At the r2SCAN+rVV10 level, aniline adsorbed on amorphous HfO2 with 6.7 F per nm² (molecularly adsorbed at 0.84 per nm²) (remark: one small patch, and a learned potential made the glass; the surface is metastable, as it has a lower form) shows a distortion energy of the surface on adsorption of 0.44 eV, a deformation energy of the adsorbate of 0.07 eV, an interaction energy between the distorted adsorbate and distorted surface of -2.14 eV and an E_ads,nl (nonlocal dispersion part of the adsorption energy) of -0.55 eV.
According to r2SCAN+rVV10, COF2 on the hydroxylated (0001) face of alpha-phase Al2O3 bearing 15.3 bridging OH nm⁻² (molecularly adsorbed at 0.73 per nm²) has a distortion energy of the surface on adsorption of 0.05 eV, a deformation energy of the adsorbate of 0.08 eV, an interaction energy between the distorted adsorbate and distorted surface of -0.71 eV, an E_ads,nl (nonlocal dispersion part of the adsorption energy) of -0.20 eV, a change in zero-point vibrational energy on adsorption of 0.03 eV and an ω_max of the adsorbate (harmonic) of 1892 cm-1.
According to r2SCAN+rVV10, H2O adsorbed on α-cristobalite SiO2(101) with 4.9 OCH3 per nm² (coverage 0.61 per nm², intact) (remark: at best metastable, as a reacted form is lower in r2SCAN+rVV10) has a distortion energy of the surface on adsorption of 0.05 eV, a deformation energy of the adsorbate of 0.01 eV, an interaction energy between the distorted adsorbate and distorted surface of -0.54 eV, an E_ads,nl (nonlocal dispersion part of the adsorption energy) of -0.11 eV, a change in zero-point vibrational energy on adsorption of 0.09 eV and an ω_max of the adsorbate (harmonic) of 3785 cm-1.
According to r2SCAN+rVV10, SiMeCl3 adsorbed on Si(100)-(2×1), with one OH and one H on each dimer, and every OH on the same side of the row (coverage 0.85 per nm², intact) (remark: the clean slab may have lower forms) has a distortion energy of the surface on adsorption of 0.01 eV, a deformation energy of the adsorbate of 0.01 eV, an interaction energy between the distorted adsorbate and distorted surface of -0.44 eV and an E_ads,nl (nonlocal dispersion part of the adsorption energy) of -0.24 eV.
At the r2SCAN+rVV10 level, CF3COOH adsorbed on TiN(111), with a full layer of O in the places of the next N (coverage 1.08 per nm², intact) (remark: an idealized termination; at best metastable, as a reacted form is lower in r2SCAN+rVV10) shows a distortion energy of the surface on adsorption of 0.01 eV, a deformation energy of the adsorbate of 0.01 eV, an interaction energy between the distorted adsorbate and distorted surface of -0.46 eV and an E_ads,nl (nonlocal dispersion part of the adsorption energy) of -0.31 eV.